[LAK + defect scattering theory] wolfram (W) in Im-3m, H substituting for W in an off-center position (remark: spin-orbit coupling would change it): residual resistivity per atomic percent in the dilute limit = 17.4 μΩ cm per at.%
[PBEsol + defect scattering theory] lanthanum disilicide (LaSi2) in I41/amd, oxygen interstitial (remark: not checked against measurements): direction-averaged residual resistivity per atomic percent in the dilute limit = 13.1 μΩ cm per at.%
[r2SCAN + defect scattering theory] NiAl in Pm-3m, interstitial F (remark: not checked against measurements): residual resistivity per atomic percent in the dilute limit = 8.48 μΩ cm per at.%
[PBEsol + defect scattering theory] ruthenium monoaluminide (RuAl) in Pm-3m, aluminum-site titanium (remark: not checked against measurements): residual resistivity per atomic percent in the dilute limit = 3.02 μΩ cm per at.%
[r2SCAN + defect scattering theory] columbium (Nb) in Im-3m, beryllium on a lattice site: residual resistivity per atomic percent in the dilute limit = 4.54 μΩ cm per at.%
[r2SCAN + defect scattering theory] niobium trialuminide (Al3Nb) in I4/mmm, aluminum vacancy defect, Al on 2b sites, Al3Ti prototype (D0_22) (remark: not checked against measurements; only the initial slope, as a whole at.% may add far less; may not be converged with the cell's size): direction-averaged residual resistivity per atomic percent in the dilute limit = 163 μΩ cm per at.%, dilute-limit defect resistivity per at.% for current along a = 151 μΩ cm per at.%, residual resistivity increase per at.% of defects along [001], dilute limit = 188 μΩ cm per at.%
[r2SCAN + defect scattering theory] tungsten silicide (WSi2) in I4/mmm, O substituting for W in an off-center position (remark: not checked against measurements; only the initial slope, as a whole at.% may add far less): direction-averaged residual resistivity per atomic percent in the dilute limit = 69.7 μΩ cm per at.%, dilute-limit defect resistivity per at.% for current along a = 86.1 μΩ cm per at.%, residual resistivity increase per at.% of defects along [001], dilute limit = 37.0 μΩ cm per at.%
[LAK + defect scattering theory] hafnium monosilicide (HfSi) in Pnma, interstitial hafnium, displacing one Si atom from its lattice site (remark: not checked against measurements; only the initial slope, as a whole at.% may add far less; less reliable, as a host atom has left its site; spin-orbit coupling would change it): direction-averaged residual resistivity per atomic percent in the dilute limit = 123 μΩ cm per at.%